Relaxed structures from a DFT study of a C vacancy near the interface of nitrided SiO2 on the polar faces of 4H-SiC

They can include metastable forms and reference structures, such as a clean host or a free molecule. Learned potentials proposed many of the starting structures, and made any amorphous part.

A periodic cell (C165H6N26O124Si244), relaxed in HSE06:
565
Lattice="10.6704 11.089 0 -11.524 11.089 0 -0.4669 -0.38 26.8402" pbc="T T T"
C -3.519 11.748 0.552
C 7.571 11.849 0.57
C 0.265 7.944 0.703
C -9.516 13.118 0.723
C 1.608 13.153 0.734
C 2.863 18.376 0.71
C -0.227 19.042 0.695
C -0.96 2.966 0.813
C -4.752 6.522 0.774
C 3.431 7.272 0.756
C -1.399 14.038 0.806
C 1.237 5.067 0.883
N -2.695 8.774 0.912
N 8.392 8.897 0.9
N -5.683 9.548 0.895
N 5.433 9.67 0.907
N -0.535 10.971 0.919
N 10.551 10.994 0.924
N -6.524 12.421 0.945
C 0.745 16.165 0.885
N -1.83 5.833 1.027
N -8.652 10.236 0.971
N 2.48 10.256 0.971
N 4.584 12.506 0.959
N -4.413 14.574 0.951
N 6.67 14.725 1
N -7.405 15.268 0.956
N 3.754 15.393 1.003
N -2.423 16.972 1.018
Si -5.73 15.696 1.183
Si -6.068 7.846 1.313
Si -1.019 9.285 1.318
Si -3.976 9.984 1.272
Si 7.12 10.094 1.287
Si -1.786 12.219 1.321
Si 9.313 12.253 1.33
Si -1.464 20.41 1.309
Si 0.775 3.338 1.438
Si 2.974 5.497 1.445
Si -3.037 7.076 1.426
Si 5.229 7.952 1.367
Si 2.071 8.547 1.371
Si -6.959 10.728 1.388
Si 4.152 10.803 1.402
Si -9.95 11.405 1.389
Si 1.166 11.413 1.384
Si -4.833 12.913 1.364
Si 6.259 13.028 1.379
Si -7.8 13.609 1.378
Si 3.33 13.7 1.393
Si 0.329 14.428 1.438
Si -2.781 15.235 1.424
Si 2.493 16.617 1.449
Si -3.628 18.35 1.435
Si 1.56 19.63 1.354
Si -2.315 4.154 1.454
Si -0.137 6.255 1.485
Si 5.409 15.883 1.463
Si -0.674 17.36 1.472
C -5.656 15.974 3.119
C -6.103 7.772 3.222
C -0.962 9.242 3.226
C -3.964 10.025 3.198
C 7.137 10.063 3.216
C -1.838 12.225 3.22
C 9.265 12.241 3.231
C -4.813 12.93 3.245
C 1.564 19.584 3.247
C -1.392 20.342 3.222
C 0.754 3.34 3.303
C -2.261 4.1 3.318
C 2.897 5.563 3.303
C -0.107 6.295 3.334
C -3.112 7.06 3.297
C 5.002 7.825 3.254
C 2.007 8.508 3.256
C -6.955 10.721 3.271
C 4.145 10.76 3.283
C -9.94 11.469 3.273
C 1.157 11.474 3.269
C 6.286 12.967 3.266
C -7.814 13.667 3.264
C 3.282 13.696 3.284
C 0.313 14.429 3.304
C -2.705 15.183 3.288
C 5.426 15.928 3.325
C 2.443 16.66 3.313
C -0.573 17.385 3.321
C -3.552 18.194 3.305
Si -6.09 14.202 3.833
Si 0.308 1.613 3.898
Si 2.462 3.831 3.917
Si -0.542 4.569 3.933
Si -3.54 5.336 3.938
Si 4.603 6.088 3.863
Si 1.606 6.793 3.917
Si -1.4 7.543 3.918
Si -4.396 8.298 3.876
Si 6.701 8.337 3.907
Si -7.39 9 3.883
Si 3.714 9.033 3.894
Si 0.729 9.745 3.889
Si -2.256 10.488 3.854
Si 8.847 10.506 3.862
Si -5.249 11.222 3.892
Si 5.853 11.254 3.904
Si -8.231 11.952 3.91
Si 2.86 11.975 3.914
Si -0.127 12.699 3.893
Si -3.119 13.446 3.884
Si 7.985 13.457 3.906
Si 4.997 14.192 3.918
Si 2.018 14.927 3.928
Si -0.991 15.656 3.92
Si -3.976 16.446 3.868
Si 4.148 17.157 3.923
Si 1.147 17.878 3.914
Si -1.841 18.646 3.913
Si 0.298 20.831 3.889
C -6.086 14.208 5.741
C 0.305 1.615 5.787
C 2.451 3.84 5.796
C -0.544 4.576 5.81
C -3.54 5.332 5.815
C 4.593 6.071 5.764
C 1.595 6.798 5.803
C -1.406 7.543 5.801
C -4.403 8.287 5.781
C 6.699 8.306 5.798
C -7.388 9.005 5.786
C 3.711 9.02 5.794
C 0.728 9.743 5.783
C -2.261 10.485 5.758
C 8.841 10.492 5.766
C -5.249 11.23 5.787
C 5.85 11.242 5.801
C -8.229 11.966 5.796
C 2.862 11.974 5.804
C -0.128 12.702 5.783
C -3.112 13.446 5.775
C 7.988 13.45 5.796
C 5.004 14.192 5.804
C 2.016 14.931 5.808
C -0.982 15.665 5.799
C -3.977 16.426 5.765
C 4.149 17.157 5.806
C 1.153 17.884 5.803
C -1.837 18.638 5.799
C 0.302 20.831 5.783
Si 0.741 3.343 6.41
Si -2.261 4.093 6.412
Si 2.888 5.57 6.402
Si -0.122 6.311 6.412
Si -3.117 7.056 6.425
Si -6.103 7.787 6.426
Si 4.997 7.794 6.414
Si 2.01 8.522 6.429
Si -0.979 9.265 6.415
Si -3.968 10.003 6.409
Si 7.133 10.017 6.421
Si -6.955 10.73 6.418
Si 4.142 10.742 6.426
Si -9.939 11.465 6.402
Si 1.153 11.467 6.404
Si -1.836 12.205 6.39
Si 9.267 12.209 6.4
Si -4.819 12.961 6.395
Si 6.282 12.961 6.427
Si -7.787 13.7 6.393
Si 3.299 13.699 6.42
Si 0.303 14.431 6.409
Si -2.7 15.184 6.387
Si -5.669 15.926 6.401
Si 5.424 15.921 6.431
Si 2.444 16.659 6.42
Si -0.561 17.399 6.41
Si -3.547 18.147 6.41
Si 1.578 19.604 6.428
Si -1.405 20.355 6.417
C -1.405 1.112 8.277
C 0.741 3.344 8.29
C -2.268 4.097 8.283
C -5.249 4.829 8.317
C 2.884 5.57 8.283
C -0.13 6.316 8.287
C -3.115 7.052 8.316
C -6.105 7.782 8.316
C 4.992 7.782 8.306
C -9.092 8.514 8.324
C 2.006 8.518 8.325
C -0.978 9.267 8.307
C -3.971 10 8.301
C 7.129 10.005 8.31
C -6.958 10.73 8.312
C 4.14 10.736 8.319
C -9.938 11.459 8.28
C 1.156 11.461 8.282
C -1.837 12.2 8.268
C -4.822 12.961 8.289
C 6.281 12.961 8.314
C -7.783 13.7 8.276
C 3.306 13.701 8.296
C 0.306 14.433 8.29
C -2.702 15.187 8.264
C -5.675 15.917 8.293
C 2.45 16.658 8.298
C -0.562 17.403 8.286
C -3.543 18.137 8.305
C -1.404 20.356 8.309
Si -1.001 2.845 8.864
Si -3.965 3.601 8.939
Si 1.17 5.104 8.883
Si -1.826 5.812 8.933
Si -4.824 6.553 8.948
Si 6.272 6.551 8.935
Si -2.684 8.779 8.939
Si 8.412 8.777 8.936
Si -5.677 9.499 8.946
Si 5.42 9.501 8.945
Si -11.639 10.99 8.935
Si -0.545 10.991 8.932
Si -3.54 11.726 8.923
Si 7.562 11.727 8.937
Si -6.526 12.46 8.93
Si 4.571 12.464 8.943
Si -9.483 13.173 8.878
Si 1.607 13.174 8.886
Si -1.436 13.935 8.856
Si -4.395 14.689 8.922
Si -7.376 15.422 8.936
Si 0.735 16.191 8.889
Si -2.258 16.898 8.926
Si -7.81 7.284 8.96
Si 3.29 7.285 8.952
Si 0.293 8.029 8.951
Si -8.668 10.239 8.954
Si 2.429 10.242 8.956
Si 3.717 15.424 8.952
Si -0.136 19.115 8.951
C -1.011 2.841 10.711
C 1.169 5.114 10.744
C -9.475 13.16 10.739
C 1.618 13.161 10.745
C -1.442 13.93 10.706
C 0.738 16.202 10.749
C -3.958 3.604 10.832
C -1.823 5.807 10.833
C -4.821 6.55 10.843
C -2.682 8.785 10.831
C -5.684 9.487 10.845
C 5.413 9.487 10.843
C -11.633 10.996 10.838
C -0.537 10.998 10.836
C -3.538 11.728 10.821
C 7.562 11.729 10.831
C -6.532 12.458 10.825
C 4.566 12.461 10.835
C -4.387 14.691 10.818
C -7.376 15.422 10.845
C -2.254 16.893 10.828
C -5.249 17.636 10.831
C -3.11 19.872 10.829
C -7.818 7.274 10.866
C 3.28 7.274 10.857
C 0.279 8.023 10.858
C -8.675 10.231 10.864
C 2.422 10.234 10.864
C 3.72 15.424 10.86
C -0.149 19.109 10.859
Si 0.735 3.34 11.134
Si 0.303 14.429 11.137
Si -1.387 1.15 11.431
Si -2.23 4.07 11.434
Si -3.105 7.054 11.435
Si -3.979 10.005 11.447
Si 7.119 10.004 11.448
Si -1.818 12.239 11.428
Si -4.826 12.967 11.431
Si 6.273 12.968 11.439
Si -2.662 15.156 11.431
Si -3.535 18.14 11.428
Si -5.232 4.828 11.481
Si 2.847 5.545 11.484
Si -0.119 6.282 11.485
Si -6.113 7.756 11.496
Si 4.986 7.753 11.487
Si -9.115 8.498 11.488
Si 1.985 8.499 11.482
Si -0.979 9.286 11.472
Si -6.959 10.729 11.456
Si 4.14 10.731 11.458
Si -9.934 11.488 11.498
Si 1.162 11.489 11.499
Si -7.818 13.694 11.452
Si 3.276 13.695 11.46
Si -5.66 15.914 11.469
Si 2.416 16.634 11.493
Si -0.551 17.369 11.487
Si -1.407 20.373 11.472
C 0.735 3.332 12.858
C 0.303 14.421 12.861
C -1.37 1.176 13.328
C -3.097 7.064 13.299
C -3.988 10.014 13.331
C 7.108 10.014 13.333
C -6.964 10.712 13.347
C 4.136 10.715 13.347
C -1.8 12.264 13.327
C -4.843 12.976 13.3
C 6.256 12.978 13.306
C -3.529 18.151 13.292
C -2.193 4.054 13.351
C -5.191 4.836 13.396
C 2.825 5.504 13.422
C -0.128 6.255 13.438
C -6.132 7.724 13.419
C 4.968 7.721 13.408
C -9.136 8.484 13.374
C 1.968 8.486 13.366
C -0.985 9.316 13.381
C -7.837 13.704 13.361
C 3.259 13.705 13.368
C -2.626 15.141 13.352
C -5.621 15.921 13.384
C 2.394 16.594 13.432
C -0.562 17.343 13.441
C -1.416 20.403 13.381
C -9.936 11.508 13.486
C 1.163 11.51 13.486
Si 0.358 1.844 13.882
Si -2.69 2.362 13.916
Si 2.21 3.738 13.874
Si -0.372 4.385 13.887
Si -3.429 5.337 13.922
Si -7.421 8.983 13.931
Si 3.684 8.984 13.919
Si -2.296 10.558 13.936
Si 8.802 10.558 13.933
Si -5.271 11.252 13.933
Si 5.828 11.255 13.939
Si -0.072 12.932 13.883
Si -3.121 13.447 13.92
Si 1.779 14.827 13.879
Si -0.805 15.473 13.89
Si -3.865 16.424 13.914
Si -1.418 7.588 13.957
Si -4.398 8.27 13.964
Si 6.697 8.268 13.96
Si -8.192 11.981 13.993
Si 2.907 11.981 13.998
Si -6.104 14.218 13.981
Si 4.993 14.22 13.987
Si -1.854 18.675 13.955
Si -6.546 5.963 14.06
Si 4.552 5.96 14.052
Si 1.566 6.734 14.077
Si -10.386 9.745 14.067
Si 0.719 9.746 14.061
Si 1.13 17.82 14.086
C 0.734 3.303 15.171
C 0.302 14.389 15.174
H -4.38 8.271 15.444
H 6.709 8.265 15.44
O -3.122 5.462 15.532
O 3.491 8.94 15.541
O -3.587 16.554 15.529
O -2.706 2.194 15.555
O -7.63 8.937 15.554
O -2.548 10.737 15.57
O 8.554 10.741 15.567
O -7.887 12.062 15.615
O 3.214 12.059 15.621
O -3.14 13.274 15.56
O 4.556 5.666 15.693
N -1.583 7.785 15.672
N -5.226 11.499 15.674
N 5.876 11.506 15.683
N -6.149 14.19 15.744
N 4.944 14.192 15.747
O 4.128 16.763 15.701
N -2.039 18.875 15.669
N 0.744 9.429 15.804
N 0.294 20.514 15.814
N 1.635 6.797 15.856
N 1.183 17.879 15.868
Si -3.607 11.837 16.182
Si 7.5 11.846 16.176
H 0.718 3.274 16.259
Si -8.986 8.431 16.288
Si 2.135 8.439 16.274
Si -6.469 12.552 16.275
Si 4.628 12.556 16.285
H 0.285 14.36 16.262
Si -2.095 6.327 16.433
Si -2.551 17.413 16.425
O -0.726 5.451 16.706
Si -0.604 8.783 16.696
Si -6.508 15.575 16.734
Si 4.592 15.579 16.735
O -1.182 16.534 16.677
Si -1.065 19.872 16.7
Si 0.622 6.263 17.181
Si 0.153 17.348 17.183
O -4.951 5.146 17.709
O 0.035 7.686 17.721
O -5.402 16.249 17.725
O -0.429 18.772 17.723
O -2.868 6.768 17.753
O -8.54 8.405 17.818
O 2.589 8.431 17.802
O -1.272 9.72 17.831
O -3.622 11.927 17.763
O 7.518 11.948 17.755
O -7.598 14.999 17.835
O 3.501 15.019 17.842
O -3.297 17.831 17.767
O -1.751 20.793 17.843
O -6.624 12.586 17.89
O 4.472 12.606 17.9
Si -4.194 6.304 18.538
Si -4.649 17.425 18.538
O 1.184 5.667 18.606
O 0.646 16.735 18.628
O -5.134 7.607 18.742
O 5.955 7.663 18.675
Si -7.533 13.647 18.739
Si 3.575 13.674 18.757
O 0.252 0.662 18.868
O -0.16 11.778 18.895
O -9.016 13.047 18.943
O 2.094 13.079 18.988
Si -1.072 10.477 19.241
Si 9.993 10.47 19.246
Si 7.187 11.454 19.243
Si 2.461 8.862 19.335
O -5.075 10.281 19.299
O 6.013 10.334 19.262
Si -3.915 11.418 19.258
Si -8.66 8.828 19.355
O -9.058 10.394 19.37
O 2.056 10.424 19.351
Si -9.812 11.813 19.573
Si 1.3 11.834 19.598
Si -5.581 8.793 19.75
Si 5.527 8.839 19.705
O -2.534 10.794 19.77
O 8.541 10.807 19.803
O -3.599 5.733 19.922
Si 0.721 6.369 20.037
O -7.175 8.742 19.973
O 3.94 8.782 19.964
O -4.104 16.915 19.967
O 1.425 7.851 20.071
O -4.145 12.75 20.138
O 6.969 12.797 20.107
Si 0.21 17.448 20.06
O 0.964 18.908 20.092
O -0.905 6.132 20.15
O -6.912 13.825 20.21
O 4.21 13.876 20.221
O -1.426 17.289 20.261
O -0.369 9.823 20.588
O -0.82 20.915 20.592
Si -2.249 5.436 20.765
O -2.643 14.917 20.814
Si -2.778 16.547 20.82
O -2.139 3.806 20.896
O 6.216 8.473 21.102
O -4.92 8.438 21.169
O -10.079 11.944 21.178
O 1.042 11.926 21.208
Si -3.178 2.633 21.337
Si -3.636 13.737 21.325
O 1.283 5.716 21.415
O 0.784 16.723 21.396
Si -6.419 13.641 21.732
Si 4.719 13.675 21.736
Si -10.866 10.678 21.849
Si 0.235 10.663 21.864
O -5.004 14.419 21.891
O 6.141 14.434 21.897
O 5.038 12.134 22.146
O -2.493 6.054 22.228
O -3.455 10.36 22.159
O -6.1 12.112 22.179
O 7.785 10.141 22.298
O -3.111 16.973 22.343
Si 6.602 9.079 22.526
Si -4.472 9.17 22.518
O 8.153 12.769 22.47
O -2.894 12.878 22.483
O -7.576 14.147 22.721
O -0.517 0.072 22.823
O -9.809 9.896 22.798
O 1.271 9.881 22.843
O -0.978 11.142 22.793
O 3.588 14.173 22.758
Si 1.387 5.782 23.022
Si 8.58 11.317 23.05
Si -2.544 11.382 23
Si 0.893 16.832 22.999
O -5.728 9.792 23.311
O 5.367 9.806 23.261
O 7.017 7.857 23.44
O -3.734 8.099 23.425
O 1.803 4.311 23.51
Si -3.322 6.557 23.497
O 2.538 6.807 23.528
Si 4.891 11.314 23.533
O 1.441 15.424 23.534
O 1.937 17.97 23.458
Si -6.228 11.296 23.572
O -4.645 5.651 23.713
O -0.493 17.172 23.746
Si -3.861 17.51 23.654
O 0.016 6.183 23.771
O -7.784 11.257 23.923
O 3.33 11.289 23.859
Si 3.128 3.56 24.005
Si 2.789 14.718 24.04
Si -9.056 10.315 24.178
Si 2.1 10.311 24.179
O -4.974 16.488 24.246
O -2.907 11.067 24.563
O 8.219 11.101 24.627
O -6.489 7.28 24.66
O 4.121 4.528 24.811
Si -5.775 5.834 24.84
O -2.388 6.529 24.795
Si -8.082 7.484 24.796
O -5.371 11.956 24.799
O 5.739 11.957 24.775
O 3.804 15.737 24.78
O -2.799 17.762 24.825
Si 3.144 7.452 24.876
O -8.528 9.008 24.938
O 2.737 9.005 24.883
O 4.727 7.096 25.003
O -8.937 13.52 25.015
Si -0.899 6.062 25.103
O -10.038 11.148 25.147
O 2.248 13.598 25.072
Si -1.358 17.152 25.111
O -0.082 2.11 25.23
O 1.154 11.182 25.164
O -0.443 13.25 25.231
Si -6.254 16.653 25.206
O -3.213 13.419 25.345
O -2.819 2.394 25.353
O -1.049 4.472 25.454
Si -3.904 11.931 25.519
Si 7.189 11.981 25.53
O -1.578 15.569 25.471
Si 1.386 1.582 25.689
Si 1.031 12.717 25.696
Si -1.353 2.924 25.833
Si -1.767 13.995 25.828
O 2.159 17.769 26.144
O -0.663 18.223 26.146
O -4.979 5.875 26.236
O 2.562 6.739 26.218
O -0.254 7.15 26.152
H 0.809 4.688 26.635
H 0.337 15.782 26.637
O -5.908 16.378 26.784
